amorphous indium-zinc oxide (1:1 In:Zn), Zn atom (bonded to 4 O; 3.19 Å from the defect) at an O vacancy with one H 4.1 Å away (charge -1; as H on metal; the missing O was bonded to 2 In and 2 Zn; the metals nearest to the vacant site are Zn at 1.6 Å, In at 1.8 Å, In at 2.5 Å, In at 3.1 Å and Zn at 3.3 Å) by r²SCAN (remark: not checked against measurements; a learned potential made the glass; metals trap two of the electrons, and in HSE06 such forms are almost never as stable as charge +1; without the cell's charged background, about 0.2 eV higher per unit of positive charge; with the core hole its sign may differ) => initial-state zinc 1s core-electron binding energy minus its mean value in the film without defects -0.09 eV, initial-state Zn 1s core-level binding energy shift relative to the same atom in the defect-free structure -0.07 eV